α-cristobalite SiO2(101) with 4.9 single silanols per nm², band of the O-H stretch of OH bonded to Hf (the lower in wavenumber of 2 such; one mode per cell) at the reacting site after the step Hf-O-H* + SiH(NMe2)3 → Hf-O-SiH(NMe2)2* + HNMe2 (earlier: HfCl4 binds at O-H and loses Cl as HCl, then H2O replaces the grafted group's Cl with OH, releasing HCl (three times)), 1.6 nm² cell
functional: r2SCAN+rVV10
remark: not checked against measurements; the product may have lower forms
IR band intensity per simulation cell (electric field along the surface normal): 7.3 km/mol

wurtzite ZnS containing 25 at.% magnesium relative to total cations, unstressed single-domain crystal, disorder represented by a single Zn₃₆Mg₁₂S₄₈ quasirandom cell
functional: r2SCAN+rVV10
remark: not checked against measurements
piezoelectric stress coefficient e33: 0.34 C/m²
piezoelectric stress coefficient e31: -0.20 C/m²
piezoelectric stress coefficient e15: -0.16 C/m²
e31,f: -0.32 C/m²

H-transfer step from adsorbed SiH₂OH to the Ru(101̄1) surface, SiH₂OH* → SiHOH* + H*
functional: RPBE//rev-vdW-DF2
forward activation barrier from the adsorbed reactant: 0.01 eV

hydroxylated α-Al2O3(0001), with 15.3 bridging OH per nm², band of the O-H stretch of hydrogen-bonded OH bonded to two Al (the 2nd highest in wavenumber of 4 such; one mode per cell) at the reacting site after the step O-H* + (O)2HfCl2* → (O)3HfCl* + HCl (earlier: HfCl4 binds at O-H and loses Cl as HCl, then the grafted group loses Cl as HCl to another O-H), 1.4 nm² cell
functional: DFT (PBEsol)
remark: not checked against measurements; the product may have lower forms
IR band intensity per simulation cell (electric field along the surface normal): 0.2 km/mol

sinoite (Si₂N₂O), Ti-on-Si substitution (Ti_Si), overall spin moment 1 μB when the defect charge is -1, 2 μB when it is -2
functional: r2SCAN meta-GGA
remark: one charge is never the lowest (negative U); the spin is unsure; one charge would lose its carrier to a band; this method missed its lab check
(-/2-) level relative to the valence band maximum: 5.85 eV
(-/2-) level's depth below the conduction band minimum: -0.22 eV

β-Si3N4(0001) with 6.0 NH2 and 6.0 NH per nm², etch step (*N)2(*NH)SiH + HCl(g) → (*N)2(*NH)SiCl + H2(g) (HCl replacing H), 1.50 nm² cell
functional: HSE06-D3(BJ)//r2SCAN+rVV10 with a CCSD(T) cluster correction
remark: r2SCAN+rVV10 missed its lab check on barriers; a higher saddle may lie on the way
barrier height relative to the separated reactants: 1.09 eV
E(TS) − E(adsorbed products): 2.15 eV

zinc-blende GaP [F-43m], B migration by the interstitial mechanism, path: the lowest for long-range travel, charge -1
functional: r2SCAN meta-GGA
remark: a rival form or path lies close; not checked against measurements
activation volume for migration (positive when the barrier increases with pressure): 3.4 Å3
rate of change of the diffusion barrier with equibiaxial tensile strain in the (001) plane, lowest value over orientations: -118 meV/%
dE_m/dε for in-plane biaxial strain, (001) plane (ε > 0 in tension, max. over orientations): 102 meV/%
minimum strain derivative of the migration barrier over orientations, uniaxial stress along [110] (tensile strain positive): -98 meV/%
highest change in migration barrier per unit tensile strain over all orientations, uniaxial stress along [110]: 54 meV/%

Mo₂C [Pbcn], vacancy-mediated In diffusion, on the Mo site, paired with a V_Mo, axes a < c < b
functional: PBEsol on r2SCAN geometries
remark: not checked against measurements
solute–vacancy binding energy (positive = attractive): 0.69 eV

amorphous gallium-zinc oxide (2:1 Ga:Zn), Ga atom (bonded to 5 O; 3.95 Å from the defect) at an O vacancy (charge 0; the missing O was bonded to 2 Ga and 1 Zn; nearest metals Ga at 1.4 Å, Zn at 1.7 Å, Ga at 1.8 Å, Zn at 3.3 Å and Ga at 3.5 Å)
functional: r2SCAN meta-GGA
remark: such values missed their lab check; a learned potential made the glass
⁷¹Ga quadrupole coupling C_Q (eQV_zz/h): -8.3 MHz
ηQ: 0.84

a-In–Ga–Zn–O with cation ratio In:Ga:Zn = 5:1:3, Zn atom (bonded to 4 O; 2.42 Å from the defect) at interstitial H (charge -1; as a hydroxyl; nearest metals Ga at 2.3 Å, Zn at 2.4 Å, In at 2.7 Å, Zn at 2.8 Å and In at 2.9 Å)
functional: r2SCAN meta-GGA
remark: such values missed their lab check; a learned potential made the glass; it may ionize in a larger cell; metals trap two of the electrons, and in HSE06 such forms are almost never as stable as charge +1; includes a lasting rearrangement of the glass
⁶⁷Zn quadrupolar coupling constant C_Q: 24.0 MHz
ηQ: 0.78

CaF₂ [Fm3̄m], complex of the Ca vacancy and a H interstitial (V_Ca–Hᵢ), charge -1, C2v symmetry, local vibrational mode: the 2nd highest of 4, an asymmetric F-H-F stretch
functional: PBEsol at r2SCAN's lattice
harmonic mode frequency ω (72-site supercell, Brillouin zone sampled at one point): 1471 cm⁻¹

wurtzite GaN containing 33.3 at.% lutetium relative to total cations, (0001) film, +2% biaxial strain, one Ga₃₂Lu₁₆N₄₈ SQS, single-domain
functional: DFT (PBEsol)
remark: not checked against measurements
elastic stiffness constant C11: 233 GPa
elastic stiffness constant C12: 114 GPa
elastic stiffness constant C13: 109 GPa
elastic stiffness constant C33: 185 GPa
elastic stiffness constant C44: 76 GPa